Task: estimate the TM result for a sheet of CuClI (C2/m) (1 layer).
Answer: density of states within about 0.2 eV of the Fermi level 0.751 states/eV per atom

Q: What does DFT (r2SCAN) give for a (101) film of Sc3Ru2Pt (about 12 Å thick ({310} on the underlying cubic axes))?
A: The density of states within about 0.2 eV of the Fermi level is 0.450 states/eV per atom.

Task: estimate the DFT-PBEsol result for the (100) BaIr2Sn2 surface (#139) (8.9 Å film).
Answer: density of states within about 0.2 eV of the Fermi level 0.555 states/eV per atom

Q: What does SOGGA give for a thin film exposing the (100) face of ScMnSi (about 8 Å thick (on the ordered crystal's own axes), with Cr for the outermost Mn)?
A: The density of states within about 0.2 eV of the Fermi level is 0.856 states/eV per atom, the spin polarisation near the Fermi level is 7.43 % and the largest spin moment on one atom is 2.486 μB.